Computed values

At the transition-state theory on HSE06-D3(BJ)//r2SCAN+rVV10 level, the reaction BH* → B* + H* (decomposition of an adsorbed fragment; the group's H moves to a surface Si atom that is bonded to its site) bridging neighbouring atoms of two dimers in one row (Si and Si) on otherwise adsorbate-free Si(001)-(2×1) (in-plane supercell area 2.36 nm²) (remark: r2SCAN+rVV10 missed its lab check on barriers; a higher saddle may lie on the way; a spin crossing wasn't calculated; a state with two lone dangling bonds may have a lower, spin-polarized form; its electronic state is in doubt; the surface rearranged as it relaxed) shows a log10(k/s⁻¹) at 400 °C of -2.2, a log10(k/s⁻¹) at 600 °C of 1.5, a log10(k/s⁻¹) at 800 °C of 3.8 and a log10(k/s⁻¹) at 1000 °C of 5.4.

According to transition-state theory on rev-vdW-DF2//r2SCAN+rVV10, the etch step *TiF3 + *F → TiF4(g) (the Ti is an adatom, and takes F from the terrace) on Ti(0001) with 3.4 F/nm² on the terrace (1.19 nm² slab cell) (remark: not checked against measurements; a higher saddle may lie on the way; its electronic state is in doubt; r2SCAN+rVV10's magnetism here may be an artefact; the products lie above the transition state) has a log10(k/s⁻¹) for barrier crossing at 25 °C of 4.6, a log10(k/s⁻¹) for barrier crossing at 250 °C of 8.3 and a log10(k/s⁻¹) for barrier crossing at 600 °C of 10.2.

At the transition-state theory on rev-vdW-DF2//r2SCAN+rVV10 level, the reaction O-H* + SiMeCl3 → O-SiMeCl2* + HCl (first ligand exchange) on hydroxylated α-cristobalite SiO2(101) (single silanols, 4.9 OH/nm²) (A_cell = 1.63 nm²) (remark: r2SCAN+rVV10 missed its lab check on barriers) shows a log10 of the first-order rate constant in s⁻¹ for barrier crossing from the adsorbed state at 300 °C of 4.3 and a log10 of the first-order rate constant in s⁻¹ for barrier crossing from the adsorbed state at 400 °C of 5.3.

At the transition-state theory on RPBE//r2SCAN+rVV10 level, the reaction N-H* + N-HfCl3* → (N)2HfCl2* + HCl (later ligand exchange; following N-H* + HfCl4 → N-HfCl3* + HCl; the grafted Hf is bonded to one N and three NH2 of the surface) on β-Si3N4 (0001) surface with NH2 and NH densities of 6.0 and 6.0 nm⁻², respectively (in-plane supercell area 1.50 nm²) (remark: r2SCAN+rVV10 missed its lab check on barriers; the products lie above the transition state) shows a log10(k/s⁻¹) at 100 °C of 2.8, a log10(k/s⁻¹) at 200 °C of 5.2, a log10(k/s⁻¹) at 300 °C of 6.8 and a log10(k/s⁻¹) at 400 °C of 7.9.

According to transition-state theory on ωB97M-V//r2SCAN+rVV10, the reaction O-H* + O-HfCl3* → (O)2HfCl2* + HCl (later ligand exchange; following O-H* + HfCl4 → O-HfCl3* + HCl; the grafted Hf is bonded to two O and one OH of the surface) on hydroxylated m-ZrO2(-111), OH_br density = 4.5 nm⁻² (br = bridging) (in-plane supercell area 1.33 nm²) (remark: r2SCAN+rVV10 missed its lab check on barriers; the products lie above the transition state; the saddle may be that of another motion) has a log10(k/s⁻¹) at 100 °C of -8.1, a log10(k/s⁻¹) at 200 °C of -3.5, a log10(k/s⁻¹) at 300 °C of -0.5 and a log10(k/s⁻¹) at 400 °C of 1.6.

At the transition-state theory on rev-vdW-DF2//r2SCAN+rVV10 level, the etch step (*Ge)(*GeH)(*Si)Si(OH) + HF(g) + HF(g) → (*Ge)(*Si)SiF(OH) + *GeH2 + HF(g) (HF breaking the Si-Ge dimer bond, with a second HF as the proton's relay) on Si0.5Ge0.5(100) surface with OH on the Si atom and H on the Ge atom of every dimer, on alternating sides of the dimer row (Si site, nearest neighbors before the step: O 1.66 Å, Si 2.36 Å, Ge 2.40 Å, Ge 2.46 Å, bond broken: 2.46 Å, cell area: 1.22 nm²) (remark: r2SCAN+rVV10 missed its lab check on barriers; one random arrangement of the alloy) shows a base-10 logarithm of the first-order rate constant in s⁻¹ for reaction of the adsorbed reactant at 25 °C of -6.4, a base-10 logarithm of the first-order rate constant in s⁻¹ for reaction of the adsorbed reactant at 250 °C of 1.6 and a base-10 logarithm of the first-order rate constant in s⁻¹ for reaction of the adsorbed reactant at 600 °C of 6.0.

At the transition-state theory on RPBE//r2SCAN+rVV10 level, the reaction Mg(C5H5)2(g) + NH2* → NH(MgC5H5)* + C5H6(g) (exchange with a surface group; the two bonds swap partners) at a surface In atom on otherwise clean InN(10-10) (a neighbouring N bears H, 1.61 nm² cell) (remark: not checked against measurements; a higher saddle may lie on the way; a lower path may exist; the saddle covers only a later part of the step; the surface rearranged as it relaxed) shows a decadic logarithm of the kinetic constant in 1/s from the starting configuration of the reaction path at 400 °C of -0.6, a decadic logarithm of the kinetic constant in 1/s from the starting configuration of the reaction path at 550 °C of 1.9 and a decadic logarithm of the kinetic constant in 1/s from the starting configuration of the reaction path at 700 °C of 3.7.

According to transition-state theory on HSE06-D3(BJ)//r2SCAN+rVV10, the reaction AsH3(g) → AsH2* + H* (dissociative adsorption) at the two atoms of one dimer (bare Si and bare Si) on bare Si(001)-2×1 surface with one As atom occupying the closest equivalent top-layer position that has no bond to the site (in-plane supercell area 2.36 nm²) (remark: r2SCAN+rVV10 missed its lab check on barriers; a lower path may exist; the adsorbed state is at another site) has a log₁₀ of the first-order rate constant for reaction from the adsorbed state, in s⁻¹, at 400 °C of 7.7, a log₁₀ of the first-order rate constant for reaction from the adsorbed state, in s⁻¹, at 600 °C of 8.9, a log₁₀ of the first-order rate constant for reaction from the adsorbed state, in s⁻¹, at 800 °C of 9.6 and a log₁₀ of the first-order rate constant for reaction from the adsorbed state, in s⁻¹, at 1000 °C of 10.0.

At the transition-state theory on r2SCAN+rVV10 level, the reaction Te (adatom) + Si (top layer) → Te (top layer) + Si (adatom) (an adatom's exchange into the top layer) on unpassivated, adsorbate-free Si(001) surface, 2×1 (in-plane supercell area 2.36 nm²) (remark: not checked against measurements; a structure isn't fully relaxed) shows a log10(k/s⁻¹) at 400 °C of -1.5, a log10(k/s⁻¹) at 600 °C of 1.8, a log10(k/s⁻¹) at 800 °C of 3.9 and a log10(k/s⁻¹) at 1000 °C of 5.4.

At the transition-state theory on rev-vdW-DF2//r2SCAN+rVV10 level, the etch step *WF3 + *F → WF4(g) (the W is an adatom, and takes F from the terrace) on W(110) with 3.5 F/nm² on the terrace (1.13 nm² slab cell) (remark: not checked against measurements; the products lie above the transition state) shows a log10(k/s⁻¹) for barrier crossing at 25 °C of -3.0, a log10(k/s⁻¹) for barrier crossing at 250 °C of 3.8 and a log10(k/s⁻¹) for barrier crossing at 600 °C of 7.4.

According to transition-state theory on r2SCAN+rVV10, the etch step *RhF2 + *F → RhF3(g) (the Rh is an adatom, and takes F from the terrace) on Rh(111) with 4.0 F/nm² on the terrace (0.99 nm² slab cell) (remark: not checked against measurements; its electronic state is in doubt; r2SCAN+rVV10's magnetism here may be an artefact; the products lie above the transition state) has a log10(k/s⁻¹) for barrier crossing at 25 °C of 6.9, a log10(k/s⁻¹) for barrier crossing at 250 °C of 9.5 and a log10(k/s⁻¹) for barrier crossing at 600 °C of 10.9.

At the transition-state theory on HSE06-D3(BJ)//r2SCAN+rVV10 level, the ligand transfer F* + Al(CH3)3 → CH3* + AlF(CH3)2, which hands CH3 to a top In atom (originally bonded to 3 O and 3 F) on fluorinated bixbyite In2O3(111), with 3.4 F per nm² (1.78 nm² cell) (remark: r2SCAN+rVV10 missed its lab check on barriers; a higher saddle may lie on the way; the products lie above the transition state) shows a log10 of the first-order rate constant in s⁻¹ for reaction of the adsorbed reactant at 150 °C of -2.4, a log10 of the first-order rate constant in s⁻¹ for reaction of the adsorbed reactant at 250 °C of 0.2 and a log10 of the first-order rate constant in s⁻¹ for reaction of the adsorbed reactant at 350 °C of 2.0.

According to transition-state theory on ωB97M-V//r2SCAN+rVV10, the reaction AlMe2* → AlMe* + Me* (further dissociation; following AlMe3 → AlMe2* + Me*; the grafted Al is bonded to two O of the surface) on bare amorphous InGaZnO4 (in-plane supercell area 1.16 nm²) (remark: not checked against measurements; one patch of a glass that a learned potential made) has a log10(k/s⁻¹) at 100 °C of 8.4, a log10(k/s⁻¹) at 200 °C of 9.4, a log10(k/s⁻¹) at 300 °C of 9.9 and a log10(k/s⁻¹) at 400 °C of 10.4.

According to transition-state theory on RPBE//r2SCAN+rVV10, the reaction O-H* + AlMe2(OiPr) → O-AlMe(OiPr)* + CH4 (first ligand exchange) on hydroxylated monoclinic HfO2(-111), with 2.3 terminal OH and 2.3 bridging OH per nm² (A_cell = 1.31 nm²) (remark: r2SCAN+rVV10 missed its lab check on barriers) has a log10 of the first-order rate constant in s⁻¹ for barrier crossing from the adsorbed state at 100 °C of 7.1, a log10 of the first-order rate constant in s⁻¹ for barrier crossing from the adsorbed state at 200 °C of 8.4, a log10 of the first-order rate constant in s⁻¹ for barrier crossing from the adsorbed state at 300 °C of 9.2 and a log10 of the first-order rate constant in s⁻¹ for barrier crossing from the adsorbed state at 400 °C of 9.8.

According to transition-state theory on r2SCAN+rVV10, the reaction O-H* + O-HfCl3* → (O)2HfCl2* + HCl (later ligand exchange; following O-H* + HfCl4 → O-HfCl3* + HCl; the grafted Hf is bonded to one O and two OH of the surface) on hydroxylated hexagonal La2O3(0001) at a coverage of 10.0 OH per nm² (in-plane supercell area 1.20 nm²) (remark: this method missed its lab check on barriers; a lower path may exist; the products lie above the transition state; the saddle may be that of another motion) has a log10(k/s⁻¹) at 100 °C of -9.0, a log10(k/s⁻¹) at 200 °C of -4.1, a log10(k/s⁻¹) at 300 °C of -0.9 and a log10(k/s⁻¹) at 400 °C of 1.3.

At the transition-state theory on rev-vdW-DF2//r2SCAN+rVV10 level, the reaction Ge-H* + MoO2Cl2 → Ge-MoO2Cl* + HCl (ligand exchange on a hydrogen-ended surface) on Ge(111) whose outermost Ge atoms each hold one H (in-plane supercell area 1.25 nm²) (remark: not checked against measurements) shows a log₁₀ of the first-order rate constant for reaction from the adsorbed state, in s⁻¹, at 300 °C of 3.2 and a log₁₀ of the first-order rate constant for reaction from the adsorbed state, in s⁻¹, at 400 °C of 4.6.

At the transition-state theory on RPBE//r2SCAN+rVV10 level, the etch step *NbCl2 + *Cl → NbCl3(g) (the Nb is an adatom, and takes Cl from the terrace) on Nb(110) with 3.3 Cl per nm² on its terrace (1.23 nm² cell) (remark: not checked against measurements; the products lie above the transition state) shows a log10(k/s⁻¹) for barrier crossing at 25 °C of 5.7, a log10(k/s⁻¹) for barrier crossing at 250 °C of 8.9 and a log10(k/s⁻¹) for barrier crossing at 600 °C of 10.6.

According to transition-state theory on r2SCAN+rVV10, the ligand transfer F* + AlCl(CH3)2 → CH3* + AlFCl(CH3), which hands CH3 to a top Al atom (originally bonded to 2 O and 2 F) on fluorinated α-Al2O3(0001), θ(F) = 10.2 nm⁻² (1.37 nm² slab cell) (remark: this method missed its lab check on barriers; a higher saddle may lie on the way; the products lie above the transition state; the starting site has a lower form) has a log10 of the first-order rate constant in s⁻¹ for reaction of the adsorbed reactant at 150 °C of 3.7, a log10 of the first-order rate constant in s⁻¹ for reaction of the adsorbed reactant at 250 °C of 5.4 and a log10 of the first-order rate constant in s⁻¹ for reaction of the adsorbed reactant at 350 °C of 6.5.

At the transition-state theory on ωB97M-V//r2SCAN+rVV10 level, the reaction N-H* + N-AlMeCl* → (N)2AlCl* + CH4 (later ligand exchange; following N-H* + AlMe2Cl → N-AlMeCl* + CH4; the grafted Al is bonded to one N and one NH2 of the surface) on AlN(10-10) surface terminated by one NH2 per top-layer Al and one H per top-layer N (in-plane supercell area 0.93 nm²) (remark: r2SCAN+rVV10 missed its lab check on barriers; may be largely strain) shows a log10(k/s⁻¹) at 100 °C of -10.7, a log10(k/s⁻¹) at 200 °C of -5.8, a log10(k/s⁻¹) at 300 °C of -2.5 and a log10(k/s⁻¹) at 400 °C of -0.2.

At the transition-state theory on rev-vdW-DF2//r2SCAN+rVV10 level, the reaction Cl* + H* → HCl(g) (recombinative desorption) at neighbouring atoms of two dimers in one row (Ge-Cl and Ge-H) on strained Ge0.875Sn0.125(001)-(2×1):H, lattice-matched in plane to Ge (−1.9%), with the reaction site excluded from the H coverage (in-plane supercell area 2.56 nm²) (remark: r2SCAN+rVV10 missed its lab check on barriers; one random arrangement of the alloy; the products lie above the transition state; the saddle may be that of another motion) shows a log10(k/s⁻¹) at 300 °C of -0.8, a log10(k/s⁻¹) at 400 °C of 1.3 and a log10(k/s⁻¹) at 500 °C of 2.9.

At the transition-state theory on rev-vdW-DF2//r2SCAN+rVV10 level, the ligand transfer F* + Hhfac → hfac* + HF, which hands hfac to a top Zr atom (originally bonded to 6 F) on β-ZrF4(100) slab (1.54 nm² slab cell) (remark: r2SCAN+rVV10 missed its lab check on barriers; the products lie above the transition state) shows a log10 of the first-order rate constant in s⁻¹ for reaction of the adsorbed reactant at 150 °C of 6.9, a log10 of the first-order rate constant in s⁻¹ for reaction of the adsorbed reactant at 250 °C of 8.0 and a log10 of the first-order rate constant in s⁻¹ for reaction of the adsorbed reactant at 350 °C of 8.7.

At the transition-state theory on HSE06-D3(BJ)//r2SCAN+rVV10 level, the reaction (O)2Sn(NMe2)2* + H2O → (O)2Sn(NMe2)(OH)* + HNMe2 (co-reactant's ligand exchange; following O-H* + Sn(NMe2)4 → O-Sn(NMe2)3* + HNMe2 and then O-H* + O-Sn(NMe2)3* → (O)2Sn(NMe2)2* + HNMe2; the grafted Sn is bonded to two O of the surface) on hydroxylated rutile SnO2(110), with 4.7 terminal OH and 4.7 bridging OH per nm² (1.29 nm² cell) (remark: r2SCAN+rVV10 missed its lab check on barriers; a lower path may exist; sensitive to the slab's thickness; the products lie above the transition state; the starting fragment isn't quite the equation's) shows a log₁₀ of the first-order rate constant for reaction from the adsorbed state, in s⁻¹, at 300 °C of 8.7 and a log₁₀ of the first-order rate constant for reaction from the adsorbed state, in s⁻¹, at 400 °C of 9.4.

At the transition-state theory on RPBE//r2SCAN+rVV10 level, the reaction H* + H* → H2(g) (recombinative desorption) at neighbouring atoms of two dimers in one row (Si-H and Si-H) on H-covered Si0.25Ge0.75(001)-2×1 (2.51 nm² cell) (remark: r2SCAN+rVV10 missed its lab check on barriers; one random arrangement of the alloy) shows a log10(k/s⁻¹) at 300 °C of -4.5, a log10(k/s⁻¹) at 400 °C of -1.7 and a log10(k/s⁻¹) at 500 °C of 0.3.

At the transition-state theory on RPBE//r2SCAN+rVV10 level, the etch step *MoO2Cl + *Cl → MoO2Cl2(g) (the Mo is an adatom, and takes Cl from the terrace) on Mo(110) with 5.4 Cl/nm² on the terrace (1.12 nm² slab cell) (remark: not checked against measurements; the products lie above the transition state) shows a log10 k_forward (s⁻¹) from the initial state, 25 °C of 10.4, a log10 k_forward (s⁻¹) from the initial state, 250 °C of 11.4 and a log10 k_forward (s⁻¹) from the initial state, 600 °C of 11.9.